Calculated properties

crystal, space group, system, method, remark, result
monoclinic KMgCuS2, P2/c, at 3 gigapascals, r2SCAN meta-GGA, -, lowest optical phonon at the zone centre (negative if imaginary) 14.46 cm⁻¹
open-framework silicon (Si24), -, +0.8% [010] uniaxial strain, DFT-LDA, -, lowest optical phonon at the zone centre (negative if imaginary) 54.81 cm⁻¹
NaGaSe2, I-42d, -, DFT (PBEsol), -, lowest optical phonon at the zone centre (negative if imaginary) 50.57 cm⁻¹; mean electronic relative permittivity 5.635; long-wavelength refractive index (mean over directions) 2.374
cubic MnCu4In, F-43m, +2% [110] uniaxial strain, PET-OMat-S (machine-learned potential), -, lowest optical phonon at the zone centre (negative if imaginary) 60.96 cm⁻¹
tetragonal GeSn3, I-42d, -, DFT (PBEsol), -, lowest optical phonon at the zone centre (negative if imaginary) 40.05 cm⁻¹
trigonal In3AlPAs3, P3m1, -, DFT (PBEsol), -, lowest optical phonon at the zone centre (negative if imaginary) 35.23 cm⁻¹; mean lattice thermal conductivity at 300 K 13.20 W/(m K); lattice thermal conductivity across the c axis at 300 K 14.42 W/(m K); lattice thermal conductivity along the c axis at 300 K 10.76 W/(m K); mean lattice thermal conductivity at 300 K with a single isotope of each element 13.22 W/(m K)
monoclinic BaSiP2O8, C2/m, "under uniaxial strain of -3% in the [010] direction, other dimensions fixed", DFT (PBEsol), -, lowest optical phonon at the zone centre (negative if imaginary) 76.15 cm⁻¹; mean electronic relative permittivity 2.923; long-wavelength refractive index (mean over directions) 1.710
tetragonal RhGe2, I4/mcm, -, HISS, -, lowest optical phonon at the zone centre (negative if imaginary) 109.8 cm⁻¹
rhombohedral KRb2Cu3P2, R-3m, -, DFT (PBEsol), -, lowest optical phonon at the zone centre (negative if imaginary) 57.37 cm⁻¹
Cd8S6SeTe, R3m, +1% uniaxial strain along [0001], r2SCAN meta-GGA, -, lowest optical phonon at the zone centre (negative if imaginary) 17.15 cm⁻¹
rhombohedral Al5N2P2As, R3m, -3% [1-100] uniaxial strain, PET-OMat-S (machine-learned potential), -, lowest optical phonon at the zone centre (negative if imaginary) 48.26 cm⁻¹
tetragonal Hf3TiRh2, P4mm, under biaxial strain of -2.25% in the (001) plane, DFT (PBEsol), -, lowest optical phonon at the zone centre (negative if imaginary) 69.19 cm⁻¹
triclinic Cu2GaAlOSe3, P1, -, DFT (PBEsol), -, lowest optical phonon at the zone centre (negative if imaginary) 47.24 cm⁻¹
triclinic OsSi4P4, P1, +3% [010] uniaxial strain, r2SCAN meta-GGA, -, lowest optical phonon at the zone centre (negative if imaginary) 181.8 cm⁻¹; mean electronic relative permittivity 13.23; long-wavelength refractive index (mean over directions) 3.638
tetragonal Sc2HfVO, P4/mmm, -, CHGNet 0.3.0 (machine-learned potential), not the ground state, lowest optical phonon at the zone centre (negative if imaginary) 70.30 cm⁻¹
tetragonal Hf2Zr2O, P4/mmm, -, DFT (PBEsol), -, lowest optical phonon at the zone centre (negative if imaginary) 116.0 cm⁻¹